* BaPd<sub>2</sub>Si (P6<sub>3</sub>/mmc): DFT-r2SCAN reflectance at a wavelength of 450 nm 46 %, reflectance at a wavelength of 550 nm 44 %, reflectance at a wavelength of 633 nm 57 %, reflectance at a wavelength of 650 nm 60 %
* Yb (Fm-3m): DFT-r2SCAN reflectance at a wavelength of 450 nm 58 %, reflectance at a wavelength of 550 nm 60 %, reflectance at a wavelength of 633 nm 58 %, reflectance at a wavelength of 650 nm 57 %